r2SCAN+rVV10 run on PtTe2Br in No. 12 finished: NN Pt–Br separation = 2.57 Å, NN Pt–Te separation = 2.63 Å
r2SCAN+rVV10 run on LiPaSb2S6 in R3 finished: formation energy relative to the convex hull = 71 meV atom⁻¹, E_coh per atom = 4.21 eV atom⁻¹, D_calc = 4.44 g/cm³, formation energy with SOC = -0.954 eV atom⁻¹
r²SCAN run on MgIn2Sn6 in No. 12 finished: CIE 1976 lightness = 76, a* (CIELAB colour) = 2, b* = -9, C*_ab = 9
r²SCAN run on La2Ag3ZnAl4 in No. 115 finished: DOS at E_F = 0.50 per eV per atom